Simulation summary

r²SCAN+U run on MgFeCrO4(0 0 1) surface in Imma, orthorhombic, terminated by a half layer of Mg over 2 O and, on the other side, terminated by a half layer of Mg over Cr2O4 finished: average surface energy of the two slab faces = 1.38 J m⁻², energy of occupied surface states above the valence band maximum = 0.20 eV, mean tensile surface stress τ (in-plane average) = 1.6 N/m
DFT-r2SCAN run on Co4Al3Ge(0 0 1) surface in Pmmm, orthorhombic, terminated by CoGe over Co and, on the other side, terminated by Co over Al finished: average surface energy of the two slab faces = 1.75 J m⁻², mean tensile surface stress τ (in-plane average) = 3.4 N/m
DFT-r2SCAN run on Mo2MnB2(1 1 0) surface in P4/mbm, tetragonal, terminated by a half layer of B over Mo and, on the other side, terminated by a half layer of B over Mo2B2 finished: average surface energy of the two slab faces = 3.43 J m⁻², mean tensile surface stress τ (in-plane average) = 2.7 N/m
DFT-r2SCAN run on FePd3 in I4/mmm, (101) surface, ending in Pd over Fe and, on the other side, ending in Pd over Pd and Fe finished: average surface energy of the two slab faces = 1.95 J m⁻², mean tensile surface stress τ (in-plane average) = 2.1 N/m
DFT-r2SCAN run on Ca5Ge3O11(0 0 1) surface in P-1, triclinic, terminated by a half layer of Ca over O and, on the other side, terminated by 2 O over Ca, a half layer of Ca and Ge finished: average surface energy of the two slab faces = 1.10 J m⁻², energy of occupied surface states above the valence band maximum = 0.50 eV, mean tensile surface stress τ (in-plane average) = 0.4 N/m
DFT-r2SCAN run on Ti6In2N(0 0 1) surface in I4/mmm, tetragonal, terminated by Ti4N over Ti and, on the other side, terminated by Ti over 2 In finished: average surface energy of the two slab faces = 1.82 J m⁻², mean tensile surface stress τ (in-plane average) = 2.7 N/m
DFT-r2SCAN run on antiperovskite Fe3PdN(1 0 0) surface, terminated by FePd over Fe2N and, on the other side, terminated by Fe2N over FePd finished: average surface energy of the two slab faces = 1.79 J m⁻², mean tensile surface stress τ (in-plane average) = 2.1 N/m
DFT-r2SCAN run on langasite-type La3Ga5SnO14(10-10) surface, terminated by Ga over O and, on the other side, terminated by O over GaO finished: average surface energy of the two slab faces = 1.28 J m⁻², energy of occupied surface states above the valence band maximum = 0.99 eV, mean tensile surface stress τ (in-plane average) = -1.2 N/m
DFT-r2SCAN run on Zr2TiInN(0 0 1) surface in P4/mmm, tetragonal, terminated by TiIn over Zr2N and, on the other side, terminated by Zr2N over TiIn finished: average surface energy of the two slab faces = 1.79 J m⁻², mean tensile surface stress τ (in-plane average) = 3.0 N/m
r²SCAN+rVV10 run on Bi3S4(0 0 1) surface in C2/m, monoclinic, terminated by a half layer of Bi over S finished: average surface energy of the two slab faces = 0.32 J m⁻², mean tensile surface stress τ (in-plane average) = 0.3 N/m
DFT-r2SCAN run on YRu2Zn20(1 1 1) surface in Fd-3m, cubic, terminated by Y over 3 Zn and, on the other side, terminated by 3 Zn over 3 Zn and 6 Zn finished: average surface energy of the two slab faces = 1.30 J m⁻², mean tensile surface stress τ (in-plane average) = 0.7 N/m
DFT-r2SCAN run on Sc5Ag4Zn(0 0 1) surface in P4/mmm, tetragonal, terminated by Sc over Zn and, on the other side, terminated by Ag over Sc, Ag, Sc, Ag, Sc and Ag finished: average surface energy of the two slab faces = 1.40 J m⁻², mean tensile surface stress τ (in-plane average) = 1.5 N/m
DFT-r2SCAN run on Y3Mg3AgAu2 in P-62m, (10-10) surface, ending in Au over Y and, on the other side, ending in Mg over YMgAg finished: average surface energy of the two slab faces = 1.17 J m⁻², mean tensile surface stress τ (in-plane average) = 0.4 N/m
DFT-r2SCAN run on Sr2ZrTaO6(1 1 -1) surface in C2/m, monoclinic, terminated by Sr2O2 over O and, on the other side, terminated by O over ZrTaO2 finished: average surface energy of the two slab faces = 1.24 J m⁻², mean tensile surface stress τ (in-plane average) = 1.3 N/m
DFT-r2SCAN run on Sc3SiSe2(1 1 0) surface in C2/c, monoclinic, terminated by a half layer of Se over Sc finished: average surface energy of the two slab faces = 1.06 J m⁻², mean tensile surface stress τ (in-plane average) = 0.4 N/m
DFT-r2SCAN run on Sc2Mg2AgAu2Zn(0 0 1) surface in P-4m2, tetragonal, terminated by AuZn over ScMg and, on the other side, terminated by ScMg over AgAu finished: average surface energy of the two slab faces = 1.47 J m⁻², mean tensile surface stress τ (in-plane average) = 1.2 N/m
r²SCAN+rVV10 run on La3Pt3Bi4(1 0 0) surface in I-43d, cubic, terminated by LaPt over 2 Bi and, on the other side, terminated by 2 Bi over La2Pt2 finished: average surface energy of the two slab faces = 1.07 J m⁻², mean tensile surface stress τ (in-plane average) = 0.3 N/m
DFT-r2SCAN run on Ag4SnP10(10-11) surface in R3m, rhombohedral, terminated by Ag2SnP over 3 P and, on the other side, terminated by AgP3 over 3 P finished: average surface energy of the two slab faces = 0.58 J m⁻², mean tensile surface stress τ (in-plane average) = 0.4 N/m
DFT-r2SCAN run on Pd2TiIn in Fm-3m, (100) surface, ending in TiIn over 2 Pd and, on the other side, ending in 2 Pd over TiIn finished: average surface energy of the two slab faces = 1.79 J m⁻², mean tensile surface stress τ (in-plane average) = 2.6 N/m
DFT-r2SCAN run on CaIn(1 1 0) surface in I4/mmm, tetragonal, terminated by In over 2 Ca and, on the other side, terminated by Ca2In2 over In finished: average surface energy of the two slab faces = 0.71 J m⁻², mean tensile surface stress τ (in-plane average) = 1.1 N/m
DFT-r2SCAN run on Ag3FeF8 in P1, (010) surface, ending in F over AgF and, on the other side, ending in F over F and 2 Ag finished: average surface energy of the two slab faces = 0.33 J m⁻², mean tensile surface stress τ (in-plane average) = 0.9 N/m
DFT-r2SCAN run on W3Al in Pm-3n, (100) surface, ending in W over W2Al and, on the other side, ending in W2Al over W finished: average surface energy of the two slab faces = 3.27 J m⁻², mean tensile surface stress τ (in-plane average) = 2.8 N/m
DFT-r2SCAN run on Ba4Nb3O12 in P63mc, (10-10) surface, ending in half a plane of O over Ba3Nb2O3 and, on the other side, ending in half a plane of O over Ba2Nb2O2 finished: average surface energy of the two slab faces = 0.72 J m⁻², mean tensile surface stress τ (in-plane average) = -0.1 N/m
r²SCAN+rVV10 run on CuInTeS(1 1 0) surface in Cc, monoclinic, terminated by Cu over S and, on the other side, terminated by Te over In finished: average surface energy of the two slab faces = 0.54 J m⁻², mean tensile surface stress τ (in-plane average) = 0.1 N/m
r²SCAN+rVV10 run on AgCuIn2Te2Se2 in C2, (110) surface, ending in Te over In and, on the other side, ending in Ag over Se finished: average surface energy of the two slab faces = 0.46 J m⁻², mean tensile surface stress τ (in-plane average) = 0.0 N/m
r²SCAN+rVV10 run on tetragonal CsAuI3 perovskite(1 0 1) surface, terminated by a half layer of Cs over I and, on the other side, terminated by a half layer of Cs over 2 I finished: average surface energy of the two slab faces = 0.25 J m⁻², mean tensile surface stress τ (in-plane average) = 0.2 N/m
DFT-r2SCAN run on Pu2C3-type diyttrium tricarbide(1 1 0) surface, terminated by a half layer of C over C finished: average surface energy of the two slab faces = 1.11 J m⁻², mean tensile surface stress τ (in-plane average) = -0.6 N/m
DFT-r2SCAN run on YCoGa5 in P4/mmm, (001) surface, ending in 2 Ga over Co and, on the other side, ending in YGa over 2 Ga finished: average surface energy of the two slab faces = 1.13 J m⁻², mean tensile surface stress τ (in-plane average) = 1.9 N/m
DFT-r2SCAN run on LaMnNiGe2(1 0 3) surface in I-4m2, tetragonal, terminated by Mn over Ge and, on the other side, terminated by Ni over Ge finished: average surface energy of the two slab faces = 1.08 J m⁻², mean tensile surface stress τ (in-plane average) = 0.9 N/m
DFT-r2SCAN run on EuNiSi2 in Cmcm, (010) surface, ending in Ni over 2 Si and, on the other side, ending in Eu over Si finished: average surface energy of the two slab faces = 1.68 J m⁻², mean tensile surface stress τ (in-plane average) = 1.4 N/m
DFT-r2SCAN run on HoAu(1 0 0) surface in Pm-3m, cubic, terminated by Ho over Au and, on the other side, terminated by Au over Ho finished: average surface energy of the two slab faces = 1.44 J m⁻², mean tensile surface stress τ (in-plane average) = 0.4 N/m
DFT-r2SCAN run on Ca2Pt4Ga3Al(0 0 1) surface in P-4m2, tetragonal, terminated by Ga over 2 Pt and, on the other side, terminated by Ca over Pt finished: average surface energy of the two slab faces = 1.16 J m⁻², mean tensile surface stress τ (in-plane average) = 0.3 N/m